crystal  symmetry  case  functional  remark  result
the reaction MoO2(acac)2(g) + 1/3 HCOOH(g) → Mo(s) + 11/3 CH3CHO(g) + 3 CO(g)  -  acac: acetylacetonate  rev-vdW-DF2  this method missed its lab check, putting depositions too far uphill  ΔEel for the reaction 6.67 eV; thermodynamic driving force as ΔG of reaction at 200 °C, each gas at 1 bar 1.94 eV; thermodynamic driving force as ΔG of reaction at 300 °C, each gas at 1 bar 1.05 eV; thermodynamic driving force as ΔG of reaction at 400 °C, each gas at 1 bar 0.18 eV
SnCuMg  F4̄3m  -  r²SCAN + Boltzmann transport  this method missed its lab check  ρph(295 K) 5.77 micro-ohm cm; ρph(373 K) 7.43 micro-ohm cm; ρph(673 K) 13.7 micro-ohm cm
diamond cubic Si  -  gold at a substitutional site next to fluorine in an interstitial position, charge -1, spin 1/2, about Cs symmetry, nucleus: Au with 3 Si at 2.34 to 2.43 Å and 1 F at 2.47 Å, part of the defect, 2.43 Å from the atom with the most spin  r²SCAN on HSE06 geometries  transition-metal guests' couplings missed their lab check; sensitive to the k-mesh; the orbital term is left out, and may be large  A_iso(¹⁹⁷Au) -47.1 MHz; gold-197 anisotropic hf parameter b (A∥ = a + 2b) 17.0 MHz
the gas-phase dissociative electron attachment e⁻ + RuF(CO) → RuF⁻ + CO  -  -  B2GP-PLYP-D3(BJ)//ωB97X-D3(BJ)  not checked against measurements  Eth (thermochemical, 0 K) 0.79 eV
amorphous In-Ga-Zn oxide (In:Ga:Zn = 5:1:3)  -  In atom (neighbours O at 2.06, 2.15, 2.18 and 2.26 Å; H at 1.94 Å; nearest metal Ga at 2.95 Å; 1.94 Å from the defect) at an O vacancy holding two H (charge 0; as two H on metals; the missing O was bonded to 2 In and 1 Zn; nearest metals In at 2.1 Å, In at 2.1 Å, Zn at 2.2 Å, In at 3.2 Å and Zn at 3.2 Å)  r²SCAN ΔSCF  not checked against measurements; a learned potential made the glass  In 3d BE shift vs. mean In BE of the defect-free film 0.59 eV
a 2-atom Ir cluster on bare Si0.5Ge0.5(100), with buckled dimers (p(2×2))  -  lowest form found, including any reaction with the surface  HSE06+D3(BJ)//r²SCAN+rVV10  the same calculation in r2SCAN+rVV10 missed its lab check; may include a change of the surface itself; an atom lies within the surface; it reacts with the surface, and a lower structure may well be missing; the program warned about an electronic state  per-atom atomisation energy of the adsorbed cluster into gas-phase atoms, leaving the clean slab 6.44 eV
gas-phase reaction between AlF₃ and atomic H yielding AlF₂ and HF by abstraction  -  -  transition-state theory with Eckart tunneling on CCSD(T)//ωB97X-D3(BJ)  this method's rates of abstraction were about tenfold off measurements  common logarithm of the high-pressure limiting rate coefficient in cm³ molecule⁻¹ s⁻¹ at 100 °C -22.2; common logarithm of the high-pressure limiting rate coefficient in cm³ molecule⁻¹ s⁻¹ at 200 °C -19.7; common logarithm of the high-pressure limiting rate coefficient in cm³ molecule⁻¹ s⁻¹ at 300 °C -18.0; common logarithm of the high-pressure limiting rate coefficient in cm³ molecule⁻¹ s⁻¹ at 400 °C -16.8
gas-phase dissociation AlMe3(OH2) → AlMe2(OH2) + CH3  -  -  PBE0-D3(BJ)//ωB97X-D3(BJ)  not checked against measurements  dissociation energy at 0 K 3.51 eV
amorphous SiBCN with 8% H (modelled as Si28B24N54C8H10)  -  one Ar atom, at one cell's bottleneck, in a ring of 8 Si, 3 B and 11 N atoms, centred 1.98 Å from the nearest atom of the undisturbed glass, closest contact Ar to H 2.27 Å  rev-vdW-DF2 on r²SCAN+rVV10 geometries  not checked against measurements; the glass is a bond-switching model; counted from a lower form of the glass  percolation barrier for diffusion through the glass, measured from the deepest site 1.90 eV
wurtzite GaN  P63mc  Ca on Ga's site next to a vacancy of N, net spin 0 μB at charge +2 and 1 μB at charge +1  HISS  -  offset ΔQ of the potential energy curve minima for charge states +2 and +1 3.80 amu^½ Å; peak atomic displacement for the +2/+1 charge-state pair 0.25 Å
CH₃C(O)CHCCH₂ adspecies on the Si termination of NiSi₂(111)  -  -  r²SCAN+rVV10//rev-vdW-DF2  the same calculation in rev-vdW-DF2 missed its lab check  adsorption energy (negative values indicate binding) -3.18 eV; formation energy relative to CH₄(g), H₂O(g) and H₂(g) 4.93 eV
gas-phase reaction TiCp(NMe2)3 → TiCpH(NMe2)2 + MeN=CH2  -  -  transition-state theory on ωB97M(2)//PBE0-D3(BJ)  not checked against measurements  lg(k∞/s⁻¹) at T = 200 °C -11.5; lg(k∞/s⁻¹) at T = 300 °C -7.3; lg(k∞/s⁻¹) at T = 400 °C -4.4
the gas-phase dissociative electron attachment e⁻ + GeMe3Et → GeMe3⁻ + C2H5  -  -  ωB97M-V//ωB97X-D3(BJ)  not checked against measurements  Eth (thermochemical, 0 K) 2.05 eV
AlMe2(OiPr) adsorbed on α-cristobalite SiO2(101) with 4.9 Si-CH3 per nm²  -  coverage 0.61 per nm², intact  rev-vdW-DF2//r²SCAN+rVV10  not checked against measurements; counts from the monomer, though the vapour can be largely dimers  E_ads (negative for stable adsorption) -0.44 eV
gaseous BCl2(OPh)  -  name: dichloro(phenoxy)borane  ωB97M-V//ωB97X-D3(BJ)  -  positive-ion energy change on relaxing from the neutral's geometry -0.44 eV
wurtzite Al₀.₆₇Sc₀.₃₃N with 8.33% Mg and 8.33% Hf on the cation sublattice  -  stress-free, one quasi-random Al24Sc16Hf4Mg4N48 cell, single domain  DFT (r2SCAN)  not checked against measurements  elastic tensor component C11 282 GPa; elastic tensor component C12 149 GPa; elastic tensor component C13 133 GPa; elastic tensor component C33 149 GPa; elastic tensor component C44 104 GPa
an extra Bi atom in hydrogenated amorphous silicon carbonitride (SiCN:H) with 39% H  -  charge +2, Fermi level at mid-gap, mean over cells' lowest sites  PBEsol on r²SCAN geometries  not checked against measurements; the glass is a bond-switching model; the glass settled further in some cells  heat of solution relative to bulk Bi 4.18 eV; insertion energy relative to an isolated Bi atom 1.28 eV
AlIr  Pm3̄m  suspended (110)-oriented film, 0.64 nm in thickness,, 3 atomic layers, with 7.9 F atoms/nm² adsorbed in an ordered layer on the top face, 300 K, current along [001]  DFT (r2SCAN)  not checked against measurements  ballistic conductance per unit width 7.06 G₀/nm; area-specific ballistic conductance G_bal/A 0.862 ×10¹⁵ S/m²; per-area ballistic conductance ratio (G/A)/(G/A)_bulk 2.67; electrical conductivity normalized to the bulk value for the same constant relaxation time 2.35; G_bal/G_bal,clean along the same crystal direction 0.806
wurtzite Al0.75Sc0.25N with Ti on 12.5% of the cation sites and compensating vacancies on 4.17% of the cation sites  -  stress-free, one quasi-random Al28Sc12Ti6N48 cell  hybrid DFT (HSE06)  the same calculation in r2SCAN+rVV10 missed its lab check; functionals disagree widely  piezoelectric coupling coefficient kt^2 36.5 %
gas-phase oxidative addition Ir(acac)(CO) + N2H4 → Ir(acac)(NH2)2(CO)  -  acac: acetylacetonate  r²SCAN-D4//ωB97X-D3(BJ)  the same calculation in ωB97M-V missed its lab check on activation energies; spin-contaminated  enthalpy of the singlet transition state relative to the separated reactants at 298 K -35.3 kJ mol⁻¹
reaction Ru(chd)(CO)3* + O* → Ru(CO)3* + cyclo[CH(O)CH2CH2CHCHCH]* on Ru(10-15)  -  chd: 1,3-cyclohexadiene  harmonic transition-state theory on rev-vdW-DF2  this method missed its lab check on barriers; the barrier may be far too high, as the path may not begin at the reactant's lowest pose; only an estimate, as no saddle converged  base-10 logarithm of the per-site forward rate constant in s⁻¹ at 200 °C and unit coverages -11.8; base-10 logarithm of the per-site forward rate constant in s⁻¹ at 300 °C and unit coverages -6.9; base-10 logarithm of the per-site forward rate constant in s⁻¹ at 400 °C and unit coverages -3.4; 300 °C reverse rate constant per site at unit coverages, log10(k/s⁻¹) -11.2
InSe (monolayer, freestanding) with an in-plane pair of adjacent V_Se defects  -  -  dielectric-dependent range-separated hybrid r²SCAN  such values missed their lab check  transition level ε(0/−) measured from the VBM 2.13 eV; transition level ε(0/−) measured down from the CBM 1.04 eV; ε(0/-1) vs. vacuum -4.81 eV; transition level ε(−/2−) measured from the VBM 3.02 eV; transition level ε(−/2−) measured down from the CBM 0.16 eV; ε(-1/-2) vs. vacuum -3.93 eV
gas-phase reaction Co(acac)2 → Co(acac) + acac  -  acac: acetylacetonato  PBE0-D3(BJ)  not checked against measurements  bond dissociation enthalpy, ΔH_298 443.5 kJ mol⁻¹; ΔS of reaction at T = 298 K and p = 1 bar 212 J/(mol K)
amorphous In-Ga-Zn-O (In:Ga:Zn = 3:1:2)  -  O atom (bonded to 3 In and 1 Ga at 1.85 to 2.42 Å), defect-free, quenched sample 1  LAK on r²SCAN geometries  such values missed their lab check; a learned potential made the glass  C_Q (e²qQ/h) of ¹⁷O -3.75 MHz